Calculated properties

adsorbate-free W(110) against non-crystalline Si3N4 with 4.3 NH2 and 4.3 NH per square nanometre, initial uptake of Mo(C6H6)2 after the inhibitor acetic acid (100 Pa; a full layer wherever it stays), p_precursor = 10 Pa
functional: transition-state theory on rev-vdW-DF2//r²SCAN+rVV10 (no better than guessing on published processes)
remark: this method missed its lab check on sticking probabilities; first steps on ideal surfaces, not a film's selectivity; one patch of a glass that a learned potential made; the limits are for a further step that takes 1 s or no time; the slab has a lower form; this approach missed its lab check on selectivity; uptake on Si3N4 is rough; uptake on W(110) is rough
lower limit of log10 r_uptake(W(110)) − log10 r_uptake(Si3N4) at 150 °C: -22.1
upper end of the range of log10(rate on W(110) / rate on Si3N4) for uptake at 150 °C: -12.2